Computed values

At the DFT-LDA level, gallium aluminum phosphide (Ga4AlP5) [R3m] shows a lowest Γ-point phonon frequency excluding acoustic modes (imaginary reported as negative) of 57.46 cm-1.
At the DFT (PBE) level, a (001)-oriented surface of AuAg3 intermetallic [Pmmn] (10.0 Å thick) (remark: doubtful: it includes the strain energy of another functional's geometry) shows a surface energy γ of 0.96 J/m2.
According to HSE06@PBE, a two-dimensional structure of GeS2 [P4_2/nmc] (2L) has a CBM depth below vacuum of 3.98 eV.
According to HSE06+D3(BJ), a (0001)-oriented surface of A-Gd2O3 (11.7 Å thick) has a highest spin magnetic moment among all atomic sites of 6.849 μ_B.
According to DFT (r2SCAN), Hg2INaS [P4/mmm] has an E_f of -0.53 eV atom⁻¹.
According to DFT (PBEsol), Al substituting for Sn in SnSi3Ge4 [R3m] (1 in 4) has an a of 3.988 angstrom, a lattice parameter c of 39.64 angstrom, an average of the 4 shortest interatomic distances from the doping site of 2.445 angstrom and a relative variation of the volume per atom of -1.425 %.
According to DFT (PBE), a (001)-oriented surface of PtNi3 intermetallic [C2/c] (7.3 Å thick) has an electronic DOS in a window of about ±0.2 eV centered on the Fermi energy of 1.721 states/eV per atom, a spin polarization ratio near the Fermi energy of -77.34 % and a highest spin magnetic moment among all atomic sites of 0.833 μ_B.
At the r²SCAN+rVV10 level, lithium gold fluoride (LiAuF6) [R-3] shows a theoretical largest eigenvalue gap in the neighborhood of the Fermi level of 2.624 eV and a theoretical energy gap between occupied and unoccupied states of 2.624 eV.
At the r²SCAN+D3(BJ)-ATM level, the point defect O_i⁰ in barium iridium oxide (Ba2IrO4) [I4/mmm] (35-atom supercell, referenced to the pure elements) shows a defect formation enthalpy ΔHf of 1.31 eV.
According to HSE06@PBE, a slab model of the (110) surface of zinc oxide (ZnO) (slab thickness of about 10 Å) has a VBM depth below vacuum of 7.50 eV.
According to DFT (PBEsol), Be2SSe3Te2Zn4 [Cm] has a hole effective mass (harmonic mean over directions) of 0.261 mₑ and a mixing energy relative to Be2Zn4S3Se3 and Be2Zn4Te3Se3 in the P1 structure of 40.93 meV/atom.
According to DFT (PBE), a (001)-oriented surface of CrGeTe2 [Pnnm] (8.2 Å thick) has a net magnetic moment μ of 1.00 μB per atom.
According to DFT (PBE), ilmenite-type ZnSnO3 [R-3] has an electron effective mass m* of 0.20 mₑ.
At the DFT (r2SCAN) level, the (11-20) surface of SnSiGe2 [R3m] (6.2 Å film, hydrogen-capped) shows a theoretical bandgap of 1.60 eV.
At the DFT (PBEsol) level, the point defect Al_Co⁰ in CoAl5 intermetallic [P2/m] (supercell size: 36 atoms) shows an electronic DOS in a window of about ±0.4 eV centered on the Fermi energy of 0.398 states/eV per atom.
At the hybrid DFT (HSE06) level, a (111)-oriented surface of diamond cubic Si [Fd-3m] (H-terminated 15.8 Å slab) shows a CBM depth below vacuum of 3.55 eV.
According to DFT (r2SCAN), the point defect V_Ge⁰ (site 1 of 2) in C2GeSi2Sn [P3m1] (48-atom supercell, referenced to the pure elements) has a defect formation enthalpy ΔHf of 0.10 eV.
According to MACE-MPA-0 (machine-learned potential), a (110)-oriented surface of MoCrAl intermetallic [I4mm] (10.8 Å thick) has a surface energy γ of 2.07 J/m2.
According to Stillinger-Weber (force field), the (110) surface of zinc-blende HgSe [F-43m] (17.4 Å film) has a surface energy γ of 0.53 J/m2.
According to DFT (PBE), the (001) surface of Mo2Fe [Fmmm] (19.3 Å film) has a work function of 4.94 eV.
At the PET-OMat-S (machine-learned potential) level, ruthenium nickel silicide (RuNiSi2) [Pmn2_1] shows a lowest Γ-point phonon frequency excluding acoustic modes (imaginary reported as negative) of 124.0 cm-1.
According to DFT (PBEsol), a (0001)-oriented surface of indium gallium oxide (InGaO3) [R-3] (4.7 Å thick) has a surface energy γ of 1.27 J/m2.
According to DFT (PBEsol), a (100)-oriented surface of tantalum niobium nitride (TaNbN2) [Imm2] (7.3 Å thick) has a work function of 4.30 eV.
According to HSE06@PBE, pyrite-type CdS2 [Pa-3] has a theoretical bandgap of 2.23 eV.